Crystal	Case	Theory	Average distance between the defect P atom and 3 neighboring C atoms [Å]	Average distance between the defect O atom and 3 neighboring Si atoms [Å]
4H-carborundum	defect pair of P on the Si site and O on the C site, 4H structure, net charge +2, Cs-symmetric geometry	RPBE at r2SCAN's lattice	1.792	1.855